Q: What does r²SCAN+rVV10 give for NH4(C2HO4)(C2H2O4)·2H2O [P-1]?
A: The hole mass along an axis tilted 13° from [1−11] is 10 m0 and the hole mass along an axis tilted 12° from [111] is 14 m0.

Q: What does r²SCAN give for YRaKB6O12 [R3]?
A: The in-plane electron effective mass m*_ab is 0.63 m0 and the electron effective mass along [001] is 0.41 m0.